Simulation summary

We ran CCSD(T)//ωB97X-D3(BJ) on the gas-phase dissociative electron attachment e⁻ + tBuBr → CH3CBr(CH2)CH3⁻ (as loosely held pieces) + H (parent molecule: tert-butyl bromide) (remark: not checked against measurements) and found that its reaction threshold energy from thermochemistry at 0 K is 0.90 eV. When the etch step *In + *OH + HF(g) + H2O(g) → *In-F + H2O(g) + H2O(g) (HF turning OH into H2O, with H2O as the proton's relay, with its F going to In) on amorphous InGaZnO4 with 6.9 OH per nm² (1.16 nm² cell) is calculated with RPBE//r2SCAN+rVV10 (remark: not checked against measurements; one patch of a glass that a learned potential made; the surface is metastable, as it has a lower form), the E_coads of both molecules before reaction (negative if bound) is -1.14 eV, the E_rxn, isolated reactants to isolated products is -0.62 eV, the reaction energy to the adsorbed products, referenced to the separated reactants, excluding desorption is -1.13 eV and the desorption energy of the two gaseous products together is 0.52 eV. When dissociative electron ionisation of an isolated AlCl molecule (products: Al, Cl⁺, 2 e⁻) is calculated with ωB97M-V//ωB97X-D3(BJ) (remark: not checked against measurements), the reaction threshold energy from thermochemistry at 0 K is 18.29 eV. When an In atom (bonded to 6 O at 2.05 to 2.56 Å) in amorphous In-Ga-Zn-O (In:Ga:Zn = 5:1:3) (defect-free, quenched sample 2) is calculated with HSE06 on r2SCAN geometries (remark: such values missed their lab check, which had only other elements; a learned potential made the glass), the ¹¹⁵In C_Q is -207 MHz. We ran r²SCAN on bulk ZnO (P63mc) in which niobium occupies 6.25% of the zinc positions (impurity density 2.6×10²¹ cm⁻³) (periodic array of neutral dopants, at the undoped r2SCAN lattice) (remark: the same calculation in HSE06 missed its lab check) and found that its spin–orbit coupling (SOC) correction to the optical mass for rigid-band filling of the pure host to the same electron density is 0.0 %. We ran ωB97X-D3(BJ) on gaseous AlH3(PH3)⁻ (doublet, in loosely held pieces, anion of: trihydrido(phosphine)aluminium) and found that its Hirshfeld atomic charge of Al is 0.10 e and its integrated spin density on the Al atom (Hirshfeld partitioning) is 0.13. When 1-octanethiol adsorbed on clean TiN (100) facet (1.78 nm² cell) is calculated with r2SCAN+rVV10, the Δμ per cell on adsorption (positive for positive end outward) is 0.41 e Å, the work function change upon adsorption is -0.42 eV, the zero-point energy correction to the adsorption energy is 0.00 eV and the harmonic-limit adsorption entropy at 250 °C, 1 bar is -219 J/(mol K). We ran rev-vdW-DF2 on N adatom on Mo(110) precovered with 16.9 Si atoms per nm² (1.12 nm² cell) (remark: this method missed its lab check on clean surfaces) and found that its E_form using NH3 gas and H2 gas as references is 0.01 eV and its change in adsorption energy relative to the clean surface (positive = weaker binding) is 0.96 eV.